DFT results

## Mn-doped Σ3 (111)[1-10] coherent twin grain boundary of fcc Cu, with 1.51 solute atoms per square nanometre
DFT-r2SCAN results
remark: this method missed its lab check; the solute's site lies off the boundary plane
energy change on moving the solute from its most stable bulk Cu site to the most stable segregation site (negative if bound): 0.02 eV